## (2×1) reconstruction of clean Si(001), band of the Si-H stretch of SiH2 bonded to two Si (2 modes per cell) at the reacting site after the step Si2H6(g) → Si2H5* + H* (at the two atoms of one dimer (bare Si and bare Si)), cell area 2.4 nm²
rev-vdW-DF2 results
remark: the product may have lower forms
average bond length for the stretching mode: 1.500 Å

## (101) surface of α-cristobalite SiO2 with 4.9 Q³ silanols/nm², band of the Si-O stretch of OH bonded to Si (mixed with the bend of OH bonded to Si; motion of the slab's own bonds; the lower in wavenumber of 2 such; 7 modes per cell), cell area 1.6 nm²
HSE06-D3(BJ) results
average bond length for the stretching mode: 1.627 Å